Al$_{2}$C$_{7}$N$_{2}$Si$_{7}$ in Pmn2$_{1}$ by hybrid DFT (HSE06) => complexity factor of the electrons in HSE06 2.4, electron mass in HSE06, in the lightest direction 0.27 mₑ, electron mass in HSE06, in the heaviest direction 0.45 mₑ, least vertical distance from the electrons' band to the next, near its edge, in HSE06 0.00 eV, assured complexity factor of the electrons in HSE06 1.3, assured density-of-states mass of the electrons in HSE06 0.37 mₑ
ordered MgSe$_{0.75}$S$_{0.25}$ in R3m by hybrid DFT (HSE06) => complexity factor of the electrons in HSE06 6.1, electron mass in HSE06, in the lightest direction 0.35 mₑ, electron mass in HSE06, in the heaviest direction 1.60 mₑ, least vertical distance from the electrons' band to the next, near its edge, in HSE06 0.69 eV, assured complexity factor of the electrons in HSE06 6.1, assured density-of-states mass of the electrons in HSE06 1.55 mₑ
As$_{6}$Ba$_{3}$Cd$_{5}$Mg in P31m by hybrid DFT (HSE06) => complexity factor of the electrons in HSE06 0.9, electron mass in HSE06, in the lightest direction 0.12 mₑ, electron mass in HSE06, in the heaviest direction 0.18 mₑ, least vertical distance from the electrons' band to the next, near its edge, in HSE06 0.25 eV, assured complexity factor of the electrons in HSE06 0.9, assured density-of-states mass of the electrons in HSE06 0.12 mₑ
BaNaP in P-62m by hybrid DFT (HSE06) => complexity factor of the electrons in HSE06 1, electron mass in HSE06, in the lightest direction 0.24 mₑ, electron mass in HSE06, in the heaviest direction 0.57 mₑ, least vertical distance from the electrons' band to the next, near its edge, in HSE06 0.40 eV, assured complexity factor of the electrons in HSE06 1, assured density-of-states mass of the electrons in HSE06 0.38 mₑ